First-principles data

compound; symmetry; case; theory; remark; result
CsRh₁₀Al₈Te₂; P4/mmm, tetragonal; -; r²SCAN; -; "surface energy of the most stable facet and termination 0.24 J/m^2; work function Φ for the most stable facet and termination 0.98 eV"
Cu₂Ni₂Te₅Se; Pmmn, orthorhombic; -; r²SCAN; -; "largest site-resolved magnetic moment 0.75 Bohr magnetons; magnetic polarization J 0.00 T; magnitude of the spin polarisation P at the Fermi energy 0.00 %; ferromagnetic stabilization energy relative to the lowest competing magnetic order -18 meV per magnetic atom"
Na₂Ba₄C₁₂H₇; P3̄m1, trigonal; -; r2SCAN+rVV10; -; volume 14.3 Å³/atom
CaCu₇O₁₂; Im3̄, cubic; -; r²SCAN; -; "largest site-resolved magnetic moment 0.56 Bohr magnetons; magnetic polarization J 0.00 T; magnitude of the spin polarisation P at the Fermi energy 0.00 %; ferromagnetic stabilization energy relative to the lowest competing magnetic order -30 meV per magnetic atom"
BaGa₁₂O₁₉(0001) slab; P6₃mc, hexagonal; -; r²SCAN; may be polar; E_surf 1.24 J/m^2
Rb₂Zn₆O₇; Pnnm, orthorhombic; -; r2SCAN+rVV10; -; "shear modulus G 44 GPa; tensile modulus 115 GPa"
Mg₃Si₄O₁₀F₂; Cc, monoclinic; ion: Mn2+; r2SCAN+U, scaled to measurement; -; r²SCAN+U emission energy Eem of Mn²⁺ 1.79 eV
Mg₈AlSi₇As₁₆(101) slab; P4̄, tetragonal; -; r²SCAN; -; E_surf 0.79 J/m^2